Computed values

Formula, Symmetry, System, Method, Remark, Ballistic conductance Gb [G₀], Conductance per unit cross-section in the ballistic limit [×10¹⁵ S/m²], (G_bal/A)/(G_bal/A)_bulk, σ/σ_bulk in the constant relaxation time approximation with τ = τ_bulk
Au (gold), #225, "suspended 0.47 nm diameter [111]-oriented nanowire, temperature 300 K, axial current flow, 7 atoms in the 1D unit cell", PBEsol + non-self-consistent spin-orbit coupling on rescaled r2SCAN geometries, not checked against measurements, 1.03, 0.475, 0.556, 0.0981